Computed values

- In2Ga4As5Sb (Pm), neutral vacant indium site (next to 4 As), 24-atom cell, chemical potentials of the pure elements: PET-OMat-S (machine-learned potential) defect formation energy 2.65 eV
- Pt3CuAl2 (P4/mmm), (110) surface, 8.0 Å film: TASK density of states within about 0.2 eV of the Fermi level 0.349 states/eV per atom
- Ag6Te2Se6BrCl (R3m): PET-OMAD-S (machine-learned potential) energy of formation -0.11 eV/atom
- Ti4MnSe8 (I-4m2), neutral vacant selenium site (4-fold site), 26-atom cell, chemical potentials of the pure elements: PET-OMat-S (machine-learned potential) defect formation energy 1.90 eV
- MgCuP (P4/nmm): LAK (remark: doubtful: it includes the strain energy of another functional's geometry) energy of formation -0.44 eV/atom
- Sc3RhGa3Si2 (P-62m): HSE06 (remark: doubtful: it includes the strain energy of another functional's geometry) energy of formation -0.90 eV/atom
- YAuSi (P-6m2), neutral vacant gold site, supercell of 36 atoms: MS1 density of states within about 0.4 eV of the Fermi level 0.527 states/eV per atom
- In4Ga3AlAs8 (Pm), neutral gallium-on-arsenic antisite (site 2 of 8), 32-atom cell, chemical potentials of the pure elements: PET-OMat-S+D3(BJ) (machine-learned potential) defect formation energy 1.72 eV
- Pd2ZnIn (P4/mmm), cadmium on the indium site, site fraction 1/8: HISS density of states within about 0.4 eV of the Fermi level 0.292 states/eV per atom
- LaAu6Si2 (P4/mmm), neutral Si vacancy, 36-atom cell: r2SCAN mean outward shift of the defect site's first shell of neighbours -0.077 Å, largest shift of a host atom 0.122 Å
- Ta4B3Sn (P6_3/mmc), neutral tin-on-tantalum antisite (6-fold site), supercell of 48 atoms: PBEsol density of states within about 0.4 eV of the Fermi level 0.281 states/eV per atom
- Mn2Ga2Sn (P-3m1), (0001) surface, 9.9 Å film: vdW-DF-C09 work function 4.48 eV
- CsAuI4O12 (C2), nitrogen on the oxygen site (site 3 of 6), 8.33% N-doped: r2SCAN net spin moment of the cell 1 μB, largest spin moment on one atom 0.722 μB
- Pt2Au (110) (I4/mmm), thickness t = 9.9 Å: r2SCAN work function 5.61 eV
- wolframite-type ferrous molybdate (001), thickness t = 7.3 Å: PBEsol work function 5.87 eV
- LiNbO2 (P63/mmc), Re substituting for Nb, 1 in 8: PBEsol+SOC calculated widest gap near the Fermi level 0.970 eV, calculated gap between filled and empty levels 0.000 eV
- Mg2Ir3Zn3 (Amm2), neutral N interstitial, 24-atom cell, from the pure elements: BLYP (remark: doubtful: it includes the strain energy of another functional's geometry) defect formation energy 1.25 eV
- BaZnOS (P3m1), (11-20) surface, 4.0 Å film: HSE06 ionization energy 4.99 eV
- TiRhCu2 (P4/mmm), neutral rhodium-on-titanium antisite, supercell of 32 atoms: r2SCAN density of states within about 0.4 eV of the Fermi level 0.793 states/eV per atom
- CoFe (Pm-3m), beryllium on the iron site, site fraction 1/16: PBEsol lattice constant a 2.787 Å, mean distance from the doped site to its 8 nearest neighbours 2.391 Å, change in volume per atom -1.155 %
- La6BiAs3Te2 (P-1), neutral tellurium-on-arsenic antisite (site 2 of 2), 36-atom cell, chemical potentials of the pure elements: MACE-MPA-0 (machine-learned potential) defect formation energy 0.05 eV
- NbPd2 (010) (Immm), thickness t = 5.9 Å: HSE03 (remark: doubtful: it includes the strain energy of another functional's geometry) surface energy 2.44 J/m2
- Zr2V3Cr (R-3m), tantalum on the vanadium site, site fraction 1/12: rVV10 density of states within about 0.4 eV of the Fermi level 1.414 states/eV per atom
- Y3Se2S2 (001) (C2/m), thickness t = 13.6 Å: WC density of states within about 0.2 eV of the Fermi level 0.266 states/eV per atom